Calculated properties

[r2SCAN] Mn substituting for Al at the Σ9 (221)[1-10] symmetric tilt grain boundary in CsCl-type NiAl, Γ = 1/0.74 atoms/nm² (remark: not checked against measurements): segregation energy from a substitutional site in bulk NiAl (negative if bound) (most stable site) = -0.16 eV